First-principles data

## gaseous Nb(SH)3⁻, doublet, rearranged, anion of: tris(sulfanyl)niobium
ωB97X-D3(BJ) results
minimum Nb-S distance: 2.170 angstrom

## gas-phase dissociation EtCHO → CH2CHO + CH3, parent molecule: propanal
r2SCAN-D4//ωB97X-D3(BJ) results
remark: not checked against measurements
BDE(0 K): 3.15 eV

## interstitial H near the interface of Hf0.5Zr0.5O2/SiO2 on Si(001), 2.8 Å into the amorphous SiO2 from interface 3, the second interface of SiO2 with Hf0.5Zr0.5O2, bonded to 1 O at charge +1, bonded to 1 Hf at charge -1, Fermi level at the VBM of Si, against H2 molecules
DFT-HSE06 results
remark: one site in one model; not checked against measurements
formation energy for a defect charge of +1: -0.12 eV
formation energy for a defect charge of -1: 1.34 eV

## free-standing fluorite-type CeO2 (Fm-3m) nanosheet with (110) faces and 8 cation layers, HF uptake: 2 per 42 Å² per face
r2SCAN+rVV10 results
remark: not checked against measurements; sensitive to the arrangement of H; the k-mesh can miss a band edge
electron affinity (EA) from the bulk conduction band minimum, higher-vacuum-level face: 6.51 eV
χ (bulk CBM, lower-E_vac side): 4.61 eV

## HCHO(a) → HCO(a) + H(a) on the Ir(111) surface with a preadsorbed fluorine density of 13.6 atoms/nm², 1.03 nm² surface supercell
harmonic transition-state theory on optB88-vdW//rev-vdW-DF2 results
remark: the same calculation in rev-vdW-DF2 missed its lab check on clean surfaces' barriers
log10(kf/s⁻¹) at 200 °C: 5.6
log10(kf/s⁻¹) at 300 °C: 6.7
log10(kf/s⁻¹) at 400 °C: 7.6
log10 of the reverse reaction rate per site in s⁻¹ at unit coverages and 300 °C: 4.7

## Ta(C2H5)F4* + H* → TaF4* + C2H6* on Al-terminated Al3Ta(110)
harmonic transition-state theory on optB88-vdW//rev-vdW-DF2 results
remark: the same calculation in rev-vdW-DF2 missed its lab check on barriers
log10 of the reverse reaction rate per site in s⁻¹ at unit coverages and 300 °C: 1.6

## monoclinic (P21/c) HfO2 with Yb on 6.25% of the cation sites and compensating vacancies on 1.56% of the O sites, stress-free, one quasi-random Hf30Yb2O63 cell
HSE06 on r2SCAN+rVV10 geometries results
remark: not checked against measurements
energy relative to the polar orthorhombic Pca2_1 phase: -62.1 meV per formula unit

## m-ZrO2 (space group P21/c) with substitutional Nb at 12.5% of cation sites and N at 6.25% of anion sites, unstressed, disorder represented by a single Zr28Nb4O60N4 quasirandom cell
r2SCAN+rVV10 results
remark: not checked against measurements
shortest lattice parameter of the pseudocubic cell: 5.112 angstrom
intermediate pseudocubic lattice constant: 5.201 angstrom
maximum pseudocubic lattice parameter: 5.295 angstrom

## NiAl in Pm-3m, In migration by the vacancy mechanism, on Al's site, paired with a vacancy of Al
RPBE on r2SCAN geometries results
remark: the same calculation in r2SCAN missed its lab check; an upper bound
Ea for diffusion at constant cv: 1.54 eV

## two-atom system of uncharged H and Te in free space, lowest electronic state found, relative to the separated-atom limit
scalar-relativistic r2SCAN results
remark: not checked against measurements
potential energy of interaction with the atoms 1.2 Å apart: 0.826 eV
potential energy of interaction with the atoms 1.3 Å apart: -1.029 eV
potential energy of interaction with the atoms 1.4 Å apart: -2.117 eV

## O-deficient monoclinic HfO2 (P21/c) with 6.25% of O sites vacant and uncompensated, fully relaxed Hf32O60 supercell
r2SCAN+rVV10 results
remark: not checked against measurements
mean static dielectric constant at fixed strain: 17.8
average ion-clamped dielectric constant ε∞: 5.41
lowest eigenvalue of the clamped static dielectric tensor: 14.2
median principal value of the static relative permittivity tensor, constant strain: 18.6
largest eigenvalue of the static dielectric tensor at fixed strain: 20.5

## gas-phase reaction Ir(MeCp)(cod) + NH3 → Ir(NH2)(cod) + MeCpH, cod: 1,5-cyclooctadiene
ωB97M-V//PBE0-D3(BJ) results
remark: not checked against measurements; a species has a lower, rearranged form
ΔH_298K for the reaction: 234.8 kJ/mol
reaction Gibbs free energy at 298 K and 1 bar: 219 kJ/mol
reaction Gibbs free energy at 500 K and 1 bar: 208 kJ/mol
reaction Gibbs free energy at 700 K and 1 bar: 197 kJ/mol